Formula  Symmetry  Theory  Remark  Result
LaNiGeSi$_{2}$  I4mm, #107  r²SCAN  -  free-carrier plasma frequency 4.45 eV; square root of the mean-square Fermi velocity 8.12 ×10⁵ m/s; bulk resistivity × electron mean free path 20.9 ×10⁻¹⁶ Ω m²; minimum unscreened plasma frequency 2.34 eV; largest intraband plasma frequency 5.19 eV; electrical resistivity times electron mean free path (ρ·λ) for transport along the best axis 15.8 ×10⁻¹⁶ Ω m²
Ba$_{4}$BiSbO$_{8}$  Cmmm, #65  r²SCAN  -  zz component of the Bi electric-field-gradient tensor in its principal axis system -40.3 ×10²¹ V/m²; η of the EFG at Bi 0.00; Bi quadrupolar coupling constant C$_{Q}$ (absolute value) 411 MHz; maximum bismuth nuclear quadrupole resonance (NQR) frequency 68.5 MHz; zz component of the Sb electric-field-gradient tensor in its principal axis system -0.73 ×10²¹ V/m²; η of the EFG at Sb 0.57
Ba$_{2}$InSn$_{3}$  Fmmm, #69  r²SCAN  -  average interband ε₂ between 800 and 2500 nm 21
Rb$_{4}$CuCd$_{3}$F$_{12}$  I4/mmm, #139  r²SCAN  -  E_above_hull 17 meV atom⁻¹; energy of cohesion 3.64 eV per atom; theoretical density 4.93 g/cm3
C$_{13}$H$_{12}$BrN$_{3}$O$_{4}$  Cc, #9  HSE06  -  calculated energy band gap 3.66 eV
Ta4Pd3Te16  C2/m  r2SCAN+rVV10  -  free-carrier plasma frequency 1.83 eV; square root of the mean-square Fermi velocity 2.89 ×10⁵ m/s; bulk resistivity × electron mean free path 50.8 ×10⁻¹⁶ Ω m²; minimum unscreened plasma frequency 0.82 eV; largest intraband plasma frequency 2.63 eV; electrical resistivity times electron mean free path (ρ·λ) for transport along the best axis 29.5 ×10⁻¹⁶ Ω m²
BiMgF6  P-31c  r²SCAN  -  electron DOS effective mass 1.7 m_e; CB effective density of states at 300 K 5.6e+19 cm⁻³; effective hole mass 12 m_e; hole DOS effective mass 20 m_e; N$_{v}$ at 300 K 2.2e+21 cm⁻³; separation of the two highest valence bands in the VBM spin channel 2.09 eV
Ba$_{3}$SrP$_{2}$N$_{6}$  P$\bar{3}$m1, #164  HSE06  -  calculated direct band gap 1.66 eV; calculated electronic band gap E$_{g}$ with SOC included 1.67 eV
LaCu$_{3}$Ru$_{4}$O$_{12}$  Im$\bar{3}$, #204  r²SCAN  -  number of electrons in occupied 4d states per Ru atom 6.1; occupied Ru 4d band center relative to the Fermi level -3.56 eV; number of electrons in occupied 2p states per O atom 4.9; occupied O 2p band center relative to the Fermi level -5.19 eV
Ba$_{2}$LaAl$_{2}$P$_{4}$  C2/m, #12  r2SCAN+rVV10  -  zz component of the Ba electric-field-gradient tensor in its principal axis system -2.04 ×10²¹ V/m²; η of the EFG at Ba 0.72; Ba quadrupolar coupling constant C$_{Q}$ (absolute value) 11.7 MHz; maximum barium nuclear quadrupole resonance (NQR) frequency 6.31 MHz; zz component of the La electric-field-gradient tensor in its principal axis system 15.1 ×10²¹ V/m²; η of the EFG at La 0.07
Co$_{5}$Ir$_{4}$  I4/mmm, #139  r²SCAN  -  atomic volume 12.5 Å³/atom
Na$_{4}$NpS$_{5}$  I4/m, #87  r²SCAN  -  enthalpy of formation -1.38 eV per atom
K$_{3}$Sc$_{3}$TcO$_{8}$  R$\bar{3}$m, #166  HSE06  -  calculated energy band gap 3.36 eV
K$_{3}$TlY$_{2}$O$_{6}$  C2/m, #12  r²SCAN  -  minimum yttrium–oxygen bond distance d$_{min}$ 2.30 Å; minimum thallium–oxygen bond distance d$_{min}$ 2.35 Å; minimum potassium–oxygen bond distance d$_{min}$ 2.73 Å
PdIrF6  P-31c  r2SCAN shifted to the HSE06 gap  -  n$_{o}$(589 nm) 2.36; index of refraction for c-polarized light (589 nm) 2.61
Mn$_{2}$PdTe$_{4}$  C2/m, #12  r²SCAN  -  shear modulus 18.9 GPa; elastic modulus 51.0 GPa; Poisson's ratio ν 0.35; theoretical density 7.01 g/cm3; bulk modulus 55.0 GPa; universal anisotropy 0.58
Zr3NbPd2  P4/mmm  r²SCAN  -  ħω_p (intraband, unscreened) 4.35 eV; unscreened plasma energy (minimum over polarisation directions) 3.58 eV; energy of the lowest-lying plasmon 11.54 eV; plasmonic quality factor −ε$_{1}$/ε$_{2}$ at 633 nm 0.55; solar absorptance of an opaque sample 34 %; luminous transmittance T$_{lum}$ for a 10 nm thin film 27 %
Na$_{3}$Cd$_{2}$CoO$_{6}$  C2/m, #12  r2SCAN+U  -  E_above_hull 66 meV atom⁻¹; theoretical density 5.28 g/cm3
Hf2ZrIr3  Cmmm  r²SCAN  -  average QTAIM charge of Hf 1.77 e; average QTAIM charge of Zr 1.65 e; average QTAIM charge of Ir -1.73 e
Sr$_{2}$LaPt$_{9}$  R$\bar{3}$m, #166  r²SCAN  metallic, and in good metals electrons carry most of the heat  B/G ratio 2.51; longitudinal elastic wave velocity (v$_{l}$) 4.03 km s⁻¹; shear-wave speed c$_{s}$ 2.06 km s⁻¹; Debye sound velocity v$_{D}$ 2.30 km s⁻¹; θ$_{D}$ 256 K; minimum lattice thermal conductivity κ$_{min}$ 0.63 W/(m K)
MgCdZn$_{2}$Te$_{4}$  I$\bar{4}$2m, #121  r2SCAN+rVV10  -  m$_{h}$* (ab plane) 0.58 m_e; hole eff. mass (c direction) 0.66 m_e
Ca$_{3}$MnN$_{3}$  P6$_{3}$/m, #176  r2SCAN shifted to the HSE06 gap  -  refractive index n (λ → ∞) 2.51; high-frequency dielectric constant 6.29; index of refraction at 589 nm 2.71; static electronic birefringence 0.108; double refraction for 589 nm light 0.189; photon energy at which the direct absorption coefficient reaches 1 μm⁻¹ 1.60 eV
Fe4OF6  P42/nmc  r2SCAN+U  -  atomic volume 11.3 Å³/atom
RbTlAgF$_{3}$  P2$_{1}$/m, #11  r2SCAN shifted to the HSE06 gap  -  refractive index at 589 nm for light polarized at 4° to a 1.87; refractive index n$_{b}$ at 589 nm 2.19; refractive index at 589 nm approximately along c* 2.38
PdGaF$_{5}$  Immm, #71  r2SCAN shifted to the HSE06 gap  -  refractive index n (λ → ∞) 1.57; high-frequency dielectric constant 2.47; index of refraction at 589 nm 1.60; static electronic birefringence 0.113; double refraction for 589 nm light 0.139; Abbe number V$_{d}$ 28
Li$_{2}$SrSnO$_{4}$  I$\bar{4}$2m, #121  r²SCAN  -  average electron effective mass 0.47 m_e
TlCoHfS$_{3}$  P2$_{1}$/m, #11  r²SCAN  -  average QTAIM charge of Tl 0.68 e; average QTAIM charge of Co 0.56 e; average QTAIM charge of Hf 2.15 e; average QTAIM charge of S -1.13 e
LaWN$_{3}$  R3m, #160  r²SCAN  -  average Bader volume of La 18.2 Å^3; average Bader volume of W 9.5 Å^3; average Bader volume of N 12.5 Å^3
MgAu7  Fm-3m  r²SCAN  -  Au–Au nearest-neighbor distance 2.91 Å; minimum magnesium–gold bond distance d$_{min}$ 2.91 Å
Ca$_{2}$Ir$_{2}$InAl$_{3}$  Cm, #8  r²SCAN  -  single-crystal elastic constant C11 83.8 GPa; single-crystal elastic constant C12 26.9 GPa; single-crystal elastic constant C13 34.8 GPa; single-crystal elastic constant C22 135 GPa; single-crystal elastic constant C23 71.3 GPa; single-crystal elastic constant C33 118 GPa
CaLaMgIn  F$\bar{4}$3m, #216  r²SCAN  -  orbital-resolved DOS at E$_{F}$ for Ca 3d (eV⁻¹ per Ca atom) 0.39; orbital-resolved DOS at E$_{F}$ for La 5d (eV⁻¹ per La atom) 0.76; orbital-resolved DOS at E$_{F}$ for La 4f (eV⁻¹ per La atom) 0.082; orbital-resolved DOS at E$_{F}$ for In 5s (eV⁻¹ per In atom) 0.020; orbital-resolved DOS at E$_{F}$ for In 5p (eV⁻¹ per In atom) 0.13
Na$_{2}$Ga$_{2}$O$_{3}$  C2/m, #12  r²SCAN  -  atomic volume 13.1 Å³/atom